First-principles data

| crystal | space group | system | functional | remark | computed widest gap in the density of states around E$_F$ [eV] | computed HOMO-LUMO gap [eV] | total magnetic moment per cell [μ_B] | largest local magnetic moment (spin contribution) [μ_B] |
|---|---|---|---|---|---|---|---|---|
| KNaPtTe$_2$ | Cmc2$_1$ | point defect $\mathrm{Br_{Te}}$ (7-fold site), substitution level 1/12 | HSE06 | doubtful: a hybrid seldom loses a moment, so this one has probably kept a false state from its start | 1.169 | 0.000 | 0.000 | 0.000 |